Calculated properties

[r2SCAN+U] SrMnSi2O6 (space group I4/m): formation energy from the elements = -2.95 eV/atom
[r2SCAN+U] BaMoO3(SeO3) (space group No. 156): density = 4.76 g cm⁻³, E_hull (compound itself excluded from the hull) = 33 meV per atom
[r²SCAN] TcH (space group No. 194): density = 10.31 g cm⁻³, E_hull (compound itself excluded from the hull) = -6 meV per atom, atomisation energy per atom = 4.37 eV/atom, total density of states (TDOS) at E_F = 0.33 per eV per atom
[r2SCANh] CsLaF4 (space group No. 123): formation energy from the elements = -4.01 eV/atom